{"compound": "LaCo12B6", "space_group": "R-3m", "method": "DFT (PBE)", "formation energy from the elements [eV atom⁻¹]": -0.3}
{"compound": "RbLiTa2O6", "space_group": "R3m", "method": "DFT (PBE)", "remark": "doubtful: it includes the strain energy of another functional's geometry", "formation energy from the elements [eV atom⁻¹]": -2.6}
{"compound": "SnPbSTe", "space_group": "R3m", "method": "DFT-LDA", "remark": "doubtful: it includes the strain energy of another functional's geometry", "formation energy from the elements [eV atom⁻¹]": -0.4}
{"compound": "Ta2TiCN2", "space_group": "Cm", "method": "vdW-DF", "formation energy from the elements [eV atom⁻¹]": -1.1}
{"compound": "Zr2SiGe", "space_group": "Pmmm", "method": "DFT (PBEsol)", "formation energy from the elements [eV atom⁻¹]": -0.7}
{"compound": "Ti2N2O", "space_group": "Cmc21", "method": "DFT (PBEsol)", "formation energy from the elements [eV atom⁻¹]": -2.1}
{"compound": "CoZrSi2", "space_group": "Pmn21", "method": "DFT-LDA", "formation energy from the elements [eV atom⁻¹]": -0.8}
{"compound": "SmLaRh2Pt2", "space_group": "Imm2", "method": "MACE-MPA-0 (machine-learned potential)", "formation energy from the elements [eV atom⁻¹]": -0.9}
{"compound": "GaAlP2", "space_group": "Pmn21", "method": "r2SCAN+D4", "formation energy from the elements [eV atom⁻¹]": -0.6}
{"compound": "FeGeSiO6", "space_group": "P2", "method": "DFT (PBEsol)", "remark": "doubtful: it includes the strain energy of another functional's geometry", "formation energy from the elements [eV atom⁻¹]": -1.6}
{"compound": "Ru3NiGeSi3", "space_group": "Pm", "method": "DFT-LDA", "remark": "doubtful: it includes the strain energy of another functional's geometry", "formation energy from the elements [eV atom⁻¹]": -0.5}
{"compound": "Ti4MoC5", "space_group": "R-3m", "method": "LAK", "remark": "doubtful: it includes the strain energy of another functional's geometry", "formation energy from the elements [eV atom⁻¹]": -0.8}
{"compound": "K2NiGe2O6", "space_group": "C2221", "method": "PBE+U", "formation energy from the elements [eV atom⁻¹]": -2.0}
{"compound": "Y2CrMnO6", "space_group": "P-6m2", "method": "DFT (PBE)", "formation energy from the elements [eV atom⁻¹]": -2.7}
{"compound": "Sc8O8STe3", "space_group": "P4/mmm", "method": "DFT (PBEsol)", "formation energy from the elements [eV atom⁻¹]": -2.9}
{"compound": "Ga4PAs3", "space_group": "R3m", "method": "optB88-vdW", "remark": "doubtful: it includes the strain energy of another functional's geometry", "formation energy from the elements [eV atom⁻¹]": -0.3}
{"compound": "LaAuO2", "space_group": "P-6m2", "method": "DFT (PBE)", "formation energy from the elements [eV atom⁻¹]": -1.7}
{"compound": "InAlO3", "space_group": "R3c", "method": "DFT (PBEsol)", "formation energy from the elements [eV atom⁻¹]": -2.3}
{"compound": "CsCdI2Br", "space_group": "C2", "method": "PBE+SOC", "formation energy from the elements [eV atom⁻¹]": -1.3}
{"compound": "CuSnO2", "system": "atomically thin sheet", "method": "MACE-MPA-0 (machine-learned potential)", "formation energy from the elements [eV atom⁻¹]": -1.0}
{"compound": "LaAu", "space_group": "Pm-3m", "method": "PET-OMAD-S (machine-learned potential)", "formation energy from the elements [eV atom⁻¹]": -0.8}
{"compound": "HfTiNbWN4", "space_group": "P2/m", "method": "DFT (PBE)", "remark": "doubtful: it includes the strain energy of another functional's geometry", "formation energy from the elements [eV atom⁻¹]": -1.0}
{"compound": "PbSi3C2Ge2", "space_group": "P3m1", "method": "PET-OMat-S (machine-learned potential)", "remark": "doubtful: it includes the strain energy of another functional's geometry", "formation energy from the elements [eV atom⁻¹]": 0.2}
{"compound": "SnGeS4", "space_group": "P3m1", "method": "r2SCAN+D3(BJ)", "formation energy from the elements [eV atom⁻¹]": -0.4}